Calculated properties

Compound; Symmetry; System; Theory; Result
O8 P2 W1; P3̄m1; two-dimensional (2D) nanosheet, 2 layers; r2SCAN; conduction band minimum below the vacuum level 8.1 eV
Mg₂Au₄AgAl intermetallic; R3̄m; neutral Mg vacancy, 32-atom cell; r2SCAN; electronic density of states near the Fermi level (within about 0.4 eV) 0.244 states/eV per atom
Br1 Eu2 P1 (112̄0) surface; R3̄m; 4.2 Å film; PBEsol; total magnetic moment per atom 3.5 μB per atom
YZn₂Ga intermetallic; -; film with its surfaces parallel to the (101̄0) planes, about 7 Å thick (on the ordered crystal's own axes), with Dy for the outermost Y; r2SCAN; total magnetic moment per atom 0.6 μB per atom